{"formula": "Ag7Si2", "sg": "P-3m1, trigonal", "xc": "HSE06 hybrid DFT", "theoretical bandgap [eV]": 0.00}
{"formula": "YNi2In", "sg": "P6_3/mmc, hexagonal", "xc": "MACE-MPA-0 (machine-learned potential)", "bulk modulus K [GPa]": 75}
{"formula": "Au3TaS3Te", "sg": "R3m, rhombohedral", "xc": "HSE06 hybrid DFT", "electron effective mass m* [m0]": 0.28}
{"formula": "Ca3LaSe4", "sg": "Cmmm, orthorhombic", "xc": "PET-OMAD-S (machine-learned potential)", "heat of formation [eV/atom]": -1.97}